r²SCAN+rVV10 shifted to the HSE06 gap run on Cm2SeCl4 in C2/c, monoclinic finished: refractive index at 589 nm (along b) = 2.12, refractive index at 589 nm (at 11° from a) = 2.15, refractive index at 589 nm (at 18° from c) = 2.21